| Formula | Space group | System | Theory | Remark | Result | measured |
|---|---|---|---|---|---|---|
| SrEuSi2Ge2 | Imm2 | - | DFT (PBEsol) | doubtful | density of states N(E) averaged over approximately EF ± 0.4 eV 1.113 states/eV per atom | - |
| CoPtCu | P3m1 | - | DFT (PBE) | - | density of states N(E) averaged over approximately EF ± 0.4 eV 0.953 states/eV per atom; spin polarization near the Fermi level -62.49 %; maximum local spin moment 1.743 μ_B | - |
| TiMo3Al2C2 | P3m1 | - | DFT (PBE) | - | density of states N(E) averaged over approximately EF ± 0.4 eV 0.455 states/eV per atom | - |
| Si2GeSn | P3m1 | - | DFT (PBEsol) | doubtful: the average over energy may be far from the value at the Fermi level itself, and can even change the other way | density of states N(E) averaged over approximately EF ± 0.4 eV 0.142 states/eV per atom | - |
| ullmannite-type PdSbS | P213 | - | DFT (r2SCAN) | - | density of states N(E) averaged over approximately EF ± 0.4 eV 0.378 states/eV per atom | - |
| GaBSb2 | R3m | Si substituting for Sb (next to 3 B and 1 Ga), 1 in 14 | DFT (PBE) | - | density of states N(E) averaged over approximately EF ± 0.4 eV 0.106 states/eV per atom | - |
| BiTaSe4 | P-6m2 | Mg_Bi, -1.5% biaxial strain in the (0001) plane, 1/4 doping | PBE+D3(BJ) | - | density of states N(E) averaged over approximately EF ± 0.4 eV 0.652 states/eV per atom | - |
| TiAgAl2 | P4/mmm | - | RPBE | - | density of states N(E) averaged over approximately EF ± 0.4 eV 0.508 states/eV per atom | - |
| Sb2STe2 | C2/m | Bi_Te (2-fold site), doped with 8.33% bismuth | PBE+D3(BJ) | doubtful: it relaxed to a cell whose proportions differ from the given one's by over 8% | density of states N(E) averaged over approximately EF ± 0.4 eV 0.175 states/eV per atom | - |
| TiPdSi2 | Pmc21 | - | optB88-vdW | - | density of states N(E) averaged over approximately EF ± 0.4 eV 0.460 states/eV per atom | - |
| Hf2S3Se | P3m1 | Va_Se^{0}, simulation box of 24 atoms | PBE+D3(BJ) | doubtful | density of states N(E) averaged over approximately EF ± 0.4 eV 0.290 states/eV per atom | - |
| TiAs | P63/mmc | Sn substituting for As (site 2 of 2), 1 in 16 | DFT (PBE) | - | density of states N(E) averaged over approximately EF ± 0.4 eV 0.565 states/eV per atom | - |
| TaTiN2 | P-6 | Bi_Ta (3-fold site), doped with 11.1% bismuth | LAK | - | density of states N(E) averaged over approximately EF ± 0.4 eV 0.311 states/eV per atom | - |
| PdSb2 | Pa-3 | Ge substituting for Sb, 6.25% Ge | DFT (PBEsol) | - | density of states N(E) averaged over approximately EF ± 0.4 eV 0.353 states/eV per atom | - |
| ScAl | R-3m | biaxially strained by +4.5% in the (111) plane | RPBE | - | density of states N(E) averaged over approximately EF ± 0.4 eV 0.582 states/eV per atom | - |
| Ru9Rh | P-6m2 | Pd_Ru (site 4 of 5), doped with 2.78% palladium | DFT (PBEsol) | - | density of states N(E) averaged over approximately EF ± 0.4 eV 0.884 states/eV per atom | - |
| α-Ta2C | - | N_C, substituted fraction x = 1/9 | DFT (PBEsol) | - | density of states N(E) averaged over approximately EF ± 0.4 eV 0.277 states/eV per atom | - |
| Pb2ZrTaO6 | P4/mmm | - | SCAN | - | density of states N(E) averaged over approximately EF ± 0.4 eV 0.385 states/eV per atom | - |
| L12 Pd3Fe | Pm-3m | - | DFT (PBEsol) | - | density of states N(E) averaged over approximately EF ± 0.4 eV 0.994 states/eV per atom; spin polarization near the Fermi level -43.85 %; maximum local spin moment 3.267 μ_B | ordered moment = 2.86 μB (for Fe, ordered alloy, neutron diffraction) |
| Ti2CGe MAX phase | - | Al_Ge, doped with 25% aluminum | DFT (PBE) | - | density of states N(E) averaged over approximately EF ± 0.4 eV 0.409 states/eV per atom | - |
| Pd2AuCu3Sn6 | R3 | - | DFT (r2SCAN) | - | density of states N(E) averaged over approximately EF ± 0.4 eV 0.328 states/eV per atom | - |
| FePtNi | P3m1 | Co substituting for Fe, under -1% of biaxial strain in the (0001) plane, 25% Co | TPSS | - | density of states N(E) averaged over approximately EF ± 0.4 eV 0.874 states/eV per atom; spin polarization near the Fermi level -60.89 %; total spin magnetic moment of the cell 14.4 μ_B; maximum local spin moment 3.022 μ_B | - |
| CoRu2Al3 | P-3m1 | - | DFT (PBEsol) | doubtful | density of states N(E) averaged over approximately EF ± 0.4 eV 0.624 states/eV per atom | - |
| Sc2BC2 | I4/mmm | - | AM05 | - | density of states N(E) averaged over approximately EF ± 0.4 eV 0.367 states/eV per atom | - |